{"compound": "dissociation of adsorbed Al(CH2CHCH2)(C2H5)2 into adsorbed Al(C2H5)2 and CH2CHCH2 on the Al-terminated NiAl(100) surface", "method": "harmonic transition-state theory on rev-vdW-DF2", "remark": "this method missed its lab check on barriers", "200 °C forward rate constant, log10(k/s⁻¹)": 12.1, "300 °C forward rate constant, log10(k/s⁻¹)": 12.2, "400 °C forward rate constant, log10(k/s⁻¹)": 12.4, "lg(k_rev/s⁻¹) at 300 °C, site-normalised, unit coverages": 5.7, "log10 of the reaction probability per gas-surface collision at 300 °C": 0.0}
{"compound": "a Si dangling bond (backed by two Si and one O) near the interface of Al2O3 on Si(001)", "system": "0.6 Å into the Si from interface 2, the lower (001) face of Si against Al2O3, total charge 0, reaction: Si• + HF → Si-F + H", "method": "r²SCAN+rVV10", "remark": "one path at one site in one model; the released atom ends up bonded, not free; an end point may not be fully relaxed; the path dips below its start; not checked against measurements", "IS energy referenced to the separated reactants, neutral dangling bond and gas-phase HF [eV]": -0.41}
{"compound": "bixbyite In2O3", "space_group": "Ia-3", "system": "Mo on In's site next to a vacancy of In, charge +1, spin 1/2, on the In site with 6 O at a mean 2.18 Å and the In site with 6 O at a mean 2.19 Å, about C1 symmetry, nucleus: Mo with 6 O at 1.75 to 2.20 Å, part of the defect, 5.45 Å from the atom with the most spin", "method": "DFT-HSE06", "remark": "this charge is never the stable one", "Voronoi spin population of the atom [electrons]": 0.000}
{"compound": "Si(GeH3)3-H + CH3CO3H + HF in water, oxidation at the Si-H bond (cluster model of SiGe)", "system": "+3 explicit H2O, [preassociated etchant] = 1 M, one-step oxidation", "method": "ωB97M-V/C-PCM//B3LYP-D4", "remark": "this method missed its lab check", "ΔGRC relative to isolated reactants (T = 25 °C) [kJ mol⁻¹]": 35.7, "transition-state free energy at 25 °C referenced to infinitely separated reactants (Si–O and H–O bonds formed, Si–H and O–O bonds broken, 4 H transferred) [kJ mol⁻¹]": 147.0, "Gibbs free energy change from the separated reactants to the product complex at 25 °C [kJ mol⁻¹]": -377.9}